## LAU-type SiO2 at 245 K and 1 bar, Kr alone
VASP (rev-vdW-DF2) results
barrier for diffusion through the framework: 6.03 RT
base-10 logarithm of the Henry's law coefficient in mmol/g/bar: 1.72

## ATS-type GeO2 molecular sieve at 8 bar and 305 K, CF4 as the sole adsorbate
Our DFT code (rVV10) results
barrier for diffusion through the framework: 3.56 RT
base-10 logarithm of the Henry's law coefficient in mmol/g/bar: 1.81